GW (G₀W₀@PBE) run on NaCl-type calcium sulphide, +0.8% (001) biaxial strain finished: calculated bandgap = 4.1 eV [measured: unstrained CaS (Fm-3m): band gap 4.4 eV]